According to EAM (force field), Ti2MoNi (space group P4/mmm) (remark: without LO-TO splitting) has an ω_max(Γ) of 256 cm⁻¹.

At the PBEsol level, a neutral Ir vacancy (next to 10 Ir and 2 V) in VIr8 (space group I4/mmm) (27-atom cell) shows a density of states N(E) averaged over approximately EF ± 0.4 eV of 0.950 states/eV per atom.

At the PBEsol level, monoclinic hafnium tungsten palladium silicide (HfW₃Pd₄Si₄) (space group Pm, #6) shows a density of states N(E) averaged over approximately EF ± 0.4 eV of 0.484 states/eV per atom.

According to LDA, a (10-10)-oriented trigonal La-In-Ga compound La₃In₂Ga surface (space group P-3m1, #164) (thickness t = 18.8 Å) (remark: doubtful: it includes the strain energy of another functional's geometry) has an E_surf of 1.01 J/m².

According to DD-PBE0, Sn substituting for Bi in NaBiZr2O6 (space group R3) (1 in 4) has a calculated highest occupied to lowest unoccupied eigenvalue gap of 1.786 eV, a net spin magnetic moment per cell of 1 μ_B and a maximum local spin moment of 0.224 μ_B.

According to PBEsol, a vanadium-for-W substitution in B2 WMo (substitution level 1/16) has a substitution energy E_sub of -0.50 eV.

According to PBEsol, tetragonal Co-Ni-Al compound CoNiAl (space group I4₁md, #109) has an enthalpy of formation of -0.33 eV per atom.

According to HSE06, substitutional Bi on the Al site in NiAs-type aluminum arsenide (1 out of 18) (remark: doubtful: it includes the strain energy of another functional's geometry) has a substitution energy E_sub of 1.92 eV.

At the PBEsol level, the (11-20) surface of CoPd3Ni3 (space group R3m) (5.2 Å film) shows a mean nearest-neighbour distance of 2.411 Å, a film thickness t from the outermost nuclear positions of 4.139 Å and a smallest interatomic separation of 2.268 Å.

At the r²SCAN+SOC level, a neutral Pt-on-Al antisite in PtAlO4 (space group I41md) (24-atom cell) (remark: doubtful: the average over energy may be far from the value at the Fermi level itself, and can even change the other way) shows a density of states N(E) averaged over approximately EF ± 0.4 eV of 0.380 states/eV per atom.

According to TM, the (100) surface of BaAu3Si (space group I4mm) (4.7 Å film) has a density of states N(E) averaged over approximately EF ± 0.2 eV of 0.606 states/eV per atom.

According to r²SCAN+rVV10, a neutral Te vacancy (V_Te) (next to 2 Mo and 1 W) in orthorhombic tungsten titanium molybdenum telluride (W₂TiMoTe₈) (space group Pmm2, #25) (cell size N_atoms = 24) has a density of states N(E) averaged over approximately EF ± 0.4 eV of 0.470 states/eV per atom.

At the HSE06 level, a (110) slab of tetragonal magnesium lanthanum nitride (MgLa₂N₂) (space group I4/mmm, #139) (thickness t = 10.6 Å) shows a density of states N(E) averaged over approximately EF ± 0.2 eV of 0.263 states/eV per atom.

At the HISS level, a (0001) slab of rhombohedral yttrium lutetium oxide (YLuO₃) (space group R-3, #148) (thickness t = 19.8 Å) shows an ionization potential (IP) of 4.82 eV.

According to PBEsol, a Cr-for-Nb substitution (Cr_Nb) (site 1 of 3) in trigonal niobium molybdenum aluminum carbide (Nb₃MoAl₂C₂) (space group P3m1, #156) (substitution level 1/12) has a density of states N(E) averaged over approximately EF ± 0.4 eV of 0.436 states/eV per atom.

According to HISS, a (110)-oriented tetragonal Ir-Co-Ga compound IrCoGa₂ surface (space group P4/mmm, #123) (thickness t = 4.2 Å) has a magnetic moment of 0.35 μB/atom.

At the r2SCAN level, a neutral As vacancy (V_As) in hexagonal SrIr₆SiAs₃ (space group P-6m2, #187) (cell size N_atoms = 33) shows a density of states N(E) averaged over approximately EF ± 0.4 eV of 0.393 states/eV per atom.

According to PBEsol, a neutral Zn-on-Cd antisite defect (Zn_Cd) (site 2 of 3) in monoclinic magnesium cadmium zinc oxide (MgCd₃Zn₂O₆) (space group Pm, #6) (24-atom simulation cell, with respect to the elemental phases) has an energy of formation of -0.94 eV.

According to LDA, Sb substituting for Sn (6-fold site) in CaSn2O4 (space group Imma) (1 in 8) (remark: doubtful: it includes the strain energy of another functional's geometry) has a substitution energy E_sub of 1.88 eV.

At the HSE12 level, Al substituting for Mg in MgGa2 (space group I4/mmm) (1 in 9) (remark: doubtful) shows a density of states N(E) averaged over approximately EF ± 0.4 eV of 0.334 states/eV per atom.

When Ir3Si (I4/mcm) is measured, the formation enthalpy is -36.7 kcal/mol (298 K). According to SevenNet-l3i5 (machine-learned potential), Ir3Si (space group I4/mcm) has an enthalpy of formation of -0.35 eV per atom.

At the SG4 level, tetragonal strontium iron phosphide (SrFe₂P₄) (space group I4/mmm, #139) shows a density of states N(E) averaged over approximately EF ± 0.4 eV of 0.571 states/eV per atom.

According to r²SCAN+D3(BJ), trigonal HfSnSe₂Te₂ (space group P3m1, #156) has a density of states N(E) averaged over approximately EF ± 0.4 eV of 0.167 states/eV per atom.

According to LDA, rhombohedral Sc-Ag-Zn-Ga compound Sc₄Ag₂ZnGa (space group R-3m, #166) has a calculated band gap of 0.00 eV.

According to rev-vdW-DF2, AlInSe5 (space group Cc) has a calculated band gap of 1.16 eV.

According to TM, monoclinic gold silver telluride (Au₂AgTe₄) (space group C2/c, #15) has a density of states N(E) averaged over approximately EF ± 0.4 eV of 0.416 states/eV per atom.

According to SevenNet-l3i5 (machine-learned potential), a neutral Sr-on-In antisite (14-fold site) in SrIn5 (space group P6/mmm) (36-atom cell, Sr-rich) has an energy of formation of -1.30 eV.

According to r²SCAN+D3(BJ)-ATM, a (001)-oriented triclinic Mg-In-Ga compound Mg₄In₅Ga surface (space group P-1, #2) (thickness t = 13.5 Å) has an E_vac − EF of 3.86 eV.

At the HSEsol level, a Ni-for-Co substitution (Ni_Co) (8-fold site) in tetragonal Fe-Co-Al compound FeCo₃Al₂ (space group P4/mmm, #123) (substitution level 1/12) (remark: doubtful: the cells may be in different spin or electronic states, so their differences needn't come from the stated change) shows a density of states N(E) averaged over approximately EF ± 0.4 eV of 0.230 states/eV per atom, a DOS spin polarization near EF of 16.93 % and a net spin magnetic moment per cell of 24.16 μ_B.

According to LDA, a Sn-for-In substitution (Sn_In) in hexagonal hafnium indium antimonide (Hf₁₀In₃Sb₃) (space group P-62m, #189) (substitution level 1/6) has a density of states N(E) averaged over approximately EF ± 0.4 eV of 0.673 states/eV per atom.

According to r2SCAN, a (100) slab of tetragonal palladium gold telluride (Pd₅Au₂Te) (space group I4/mmm, #139) (thickness t = 10.2 Å) has a mean nearest-neighbour distance of 2.748 Å, a film thickness t from the outermost nuclear positions of 8.275 Å and a smallest interatomic separation of 2.639 Å.

At the r²SCAN+rVV10+SOC level, rhombohedral La₈As₃Se₅ (space group R-3m, #166) shows a density of states N(E) averaged over approximately EF ± 0.4 eV of 0.467 states/eV per atom.